Simulation summary

Pd4CuIn3 (P4/mmm); TM; near-Fermi-level density of states (DOS, window half-width ≈ 0.4 eV): 0.335 states/eV per atom
Ti2PBi (P63/mmc, hexagonal), Bi_P^{×}, simulation box of 32 atoms; DFT (r2SCAN); near-Fermi-level density of states (DOS, window half-width ≈ 0.4 eV): 0.505 states/eV per atom
HfPd9Zn2 (P4/mmm); BEEF-vdW; near-Fermi-level density of states (DOS, window half-width ≈ 0.4 eV): 0.830 states/eV per atom
NiYP (P63/mmc, hexagonal), P_Ni^{×}, simulation box of 36 atoms; DFT-PBEsol; near-Fermi-level density of states (DOS, window half-width ≈ 0.4 eV): 0.505 states/eV per atom
Ag2InSe2S (Cc), Sn substituting for In, 1 in 6; r2SCAN+D3(BJ); near-Fermi-level density of states (DOS, window half-width ≈ 0.4 eV): 0.478 states/eV per atom
Ta3TiC3Si (Cm); DFT (LDA); near-Fermi-level density of states (DOS, window half-width ≈ 0.4 eV): 0.335 states/eV per atom
InTa4C3 (P63/mmc, hexagonal), Ge_C (site 1 of 2), Ge doping level: 16.7%; DFT (LDA); near-Fermi-level density of states (DOS, window half-width ≈ 0.4 eV): 0.414 states/eV per atom
PdCo13 (Cm, monoclinic); hybrid DFT (HSE06) (remark: doubtful: the run may have ended in a false, metastable or unconverged electronic or spin state); near-Fermi-level density of states (DOS, window half-width ≈ 0.4 eV): 0.318 states/eV per atom; spin polarization near the Fermi level: -43.42 %; largest atomic spin magnetic moment: 2.152 Bohr magnetons